{"compound": "ScAu2Al", "space_group": "P63/mmc", "method": "r²SCAN", "principal EFG component Vzz at the Au site [×10²¹ V/m²]": -0.72, "asymmetry parameter η of the Au EFG tensor": 0.00}
{"compound": "Ir₂Ba₃O₉", "space_group": "#167", "method": "r²SCAN", "principal EFG component Vzz at the Ir site [×10²¹ V/m²]": -0.68, "asymmetry parameter η of the Ir EFG tensor": 0.00}
{"compound": "RuCaF₆", "space_group": "#148", "method": "r²SCAN", "root mean square atomic displacement (Ca, ∥ c, 298 K) [Å]": 0.125, "root mean square atomic displacement (Ca, ⊥ c, 298 K) [Å]": 0.151, "root mean square atomic displacement (Ru, ∥ c, 298 K) [Å]": 0.111, "root mean square atomic displacement (Ru, ⊥ c, 298 K) [Å]": 0.132, "root mean square atomic displacement (F, ∥ c, 298 K) [Å]": 0.168, "root mean square atomic displacement (F, ⊥ c, 298 K) [Å]": 0.174}
{"compound": "AlCoFe₁₄", "space_group": "#65", "method": "r2SCAN+SOC", "magnetocrystalline anisotropy constant [MJ/m³]": 0.44, "magnetocrystalline anisotropy energy [meV per magnetic atom]": 0.034, "μ₀H_a [T]": 0.46, "κ (magnetic hardness)": 0.31, "upper bound on (BH)_max [kJ/m³]": 703}
{"compound": "Co₂YLa", "space_group": "#38", "method": "r2SCAN+SOC", "orbital magnetic moment of lanthanum with spins along [0 1 0.04] [Bohr magnetons]": -0.012, "orbital magnetic moment of yttrium with spins along [0 1 0.04] [Bohr magnetons]": -0.006, "m_orb(La) for M ∥ a [Bohr magnetons]": -0.014, "m_orb(Y) for M ∥ a [Bohr magnetons]": -0.005}
{"compound": "NpSrCsBr₆", "space_group": "#9", "method": "r2SCAN+rVV10", "cohesive energy per atom [eV atom⁻¹]": 3.93, "ρ [g/cc]": 4.71}
{"compound": "Ir₂TaCa", "space_group": "#123", "method": "r²SCAN", "Ir NQCC (absolute value) [MHz]": 146, "highest-frequency Ir NQR line [MHz]": 73.2}
{"compound": "melt-quenched amorphous Zr₅₈Cu₄₂", "method": "r²SCAN", "remark": "a learned potential made the glass; the density missed its lab check", "Young modulus [GPa]": 59.164, "mean coordination by solid-angle shells": 12.190, "mean bond length by solid-angle shells [Å]": 2.96}